{"compound": "tetragonal Hf1 O6 Pb2 Ti1", "space_group": "P4mm", "system": "biaxially strained by -1% in the (001) plane", "method": "SCAN", "theoretical minimum vertical band gap [eV]": 3.166}
{"compound": "GaAlP2", "space_group": "P-4m2", "system": "+0.75% uniaxial strain along [001]", "method": "DFT-PBEsol", "atomic volume [Å³ per atom]": 20.3}
{"compound": "trigonal Ge3 Si5", "space_group": "P3m1", "system": "biaxially strained by -2% in the (0001) plane", "method": "GFN1-xTB (tight binding)", "elastic strain energy [meV atom⁻¹]": 10.40, "half-trace of the in-plane stress tensor (compression negative) [GPa]": -3.765}
{"compound": "Ta3W3C5", "space_group": "Cm", "method": "MACE-MPA-0 (machine-learned potential)", "ΔE_f [eV per atom]": -0.33}
{"compound": "cubic Cr1 Ga6 La1 Nd1", "space_group": "F-43m", "method": "PET-OMat-S (machine-learned potential)", "atomic volume [Å³ per atom]": 19.9}
{"compound": "hexagonal Br2 Mo1 N2 W1", "space_group": "P-6m2", "method": "PBE+D3(BJ)", "ΔE_f [eV per atom]": 0.23}
{"compound": "hexagonal C1 Si1", "space_group": "P63/mmc", "method": "DFT-PBEsol", "N(E) within ~0.2 eV of E_F [states/eV per atom]": 0.121, "total-energy difference E − E_R3m [meV atom⁻¹]": 707.5}
{"compound": "zinc-blende GaN", "system": "under biaxial strain of +2.4% in the (001) plane, other dimensions fixed", "method": "HSE06@PBE", "theoretical minimum vertical band gap [eV]": 2.574, "observed": "unstrained GaN (cubic, F-43m): band gap 3.23 eV (300 K)"}
{"compound": "orthorhombic C1 N2 Nb1 Ta2", "space_group": "Amm2", "method": "DFT-PBE", "N(E) within ~0.2 eV of E_F [states/eV per atom]": 0.239}
{"compound": "monoclinic O6 Rb1 Tl1 V2", "space_group": "Pm", "method": "PBE+U", "ΔE_f [eV per atom]": -2.15}
{"compound": "orthorhombic Si4 Ti1 W1 Zr2", "space_group": "Pmm2", "method": "PET-OMat-S (machine-learned potential)", "remark": "without LO-TO splitting", "top zone-centre optical mode [1/cm]": 394}
{"compound": "hexagonal Cd1 In2 O6 Sn1", "space_group": "P-6m2", "method": "DFT (LDA)", "atomic volume [Å³ per atom]": 13.4}